We ran optB88-vdW on an antimony dopant on a tellurium site (Sb_Te) (9-fold site) in trigonal TaW3S6Te2 (P3m1, no. 156) (substitution level 1/6) and found that its density of states N(E) averaged over approximately E_F ± 0.4 eV is 0.200 states/eV per atom.

When a neutral S vacancy in a sheet of TaS2 (under +4% of biaxial strain in its plane, 36-atom cell) is calculated with hybrid DFT (HSE06) (remark: doubtful: the k-mesh, or the interpolation on it, may be too coarse), the computed widest DOS gap near the Fermi level E_F is 0.348 eV, the computed energy gap between occupied and unoccupied states is 0.348 eV, the net spin magnetization integrated over the cell is 4 μ_B and the maximum atom-resolved spin moment is 0.397 μ_B.

We ran DFT (PBEsol) on the (100) orthorhombic Zn2CdS3 surface (Cmc2_1, no. 36) (17.8 Å thick film) and found that its electron affinity is 4.27 eV.

When IrPd (P4/mmm) is calculated with DFT (PBE) (remark: without LO-TO splitting), the top zone-centre optical mode is 200 cm-1.